DFT results

| Formula | Space group | System | Theory | Result |
|---|---|---|---|---|
| InAlS₃ | Cm, no. 8 | - | PBE+D3(BJ) | lowest optical phonon at the zone centre (negative if imaginary) 43.45 cm⁻¹ |
| NiZnSe₂ | R3̄m, no. 166 | (112̄0) slab, 5.4 Å thick layer | DFT (PBE) | mean distance to the nearest neighbour 2.456 Å; distance between the film's outermost nuclei 3.678 Å; shortest distance between two atoms 2.327 Å |